Within ωB97X-D3(BJ), the reactant complex of the gas-phase abstraction Ir(Me-amd)(CO)2 + H → Ir(CH3NC(CH2)NCH3)(CO)2 + H2 (doublet; Me-amd: N,N'-dimethylacetamidinate) is found to have a r_C–H (bond cleaved in the reaction) of 1.10 angstrom, a Mayer bond order (MBO) of the C–H bond cleaved during the reaction of 0.94, a H–H distance (bond formed in the reaction) of 4.22 angstrom and a H–H Mayer bond order (bond formed in the reaction) of 0.00.
Within ωB97X-D3(BJ), the reactant complex of the gas-phase abstraction W(CH3)6 + O → W(CH2)(CH3)5 + OH (triplet) is found to have a r_C–H (bond cleaved in the reaction) of 1.11 angstrom, a Mayer bond order (MBO) of the C–H bond cleaved during the reaction of 0.93, an O-H bond distance (bond that forms during the reaction) of 2.68 angstrom and a bond order (Mayer) of the O–H bond formed on going from reactants to products of 0.00.
Within ωB97X-D3(BJ), the vapor-phase abstraction reaction of (ethylcyclopentadienyl)dicarbonylrhodium with CH3 to Rh(cyclo[C(CH2CH2)CHCHCHCH])(CO)2 + CH4 is found to have a R_C–H (reacting bond in reactant 1) of 1.10 angstrom, a C-H Mayer BO (reacting bond, reactant 1) of 0.97, a Hirshfeld atomic charge on rhodium in reactant 1 of 0.21 e and a Hirshfeld atomic charge of the carbon at the reaction centre in the first reactant of -0.12 e.
Within ωB97X-D3(BJ), the gas-phase abstraction Cu(P(CH3)3)Cp + OH → Cu(P(CH2)(CH3)2)Cp + H2O is found to have a R_C–H (reacting bond in reactant 1) of 1.10 angstrom, a C-H Mayer BO (reacting bond, reactant 1) of 0.94, a Hirshfeld atomic charge on copper in reactant 1 of 0.28 e and a Hirshfeld atomic charge of the carbon at the reaction centre in the first reactant of -0.17 e.